Within hybrid DFT (HSE06), the point defect Ba_Al in ordered In0.125Al0.875N in Cm, No. 8 (an ordered alloy, on the 2a site with 4 N neighbours at a mean 1.91 Å) (remark: not checked against measurements) is found to have a 300 K emission peak width (FWHM) for capture of a CBM electron by the 0 charge state of 0.55 eV.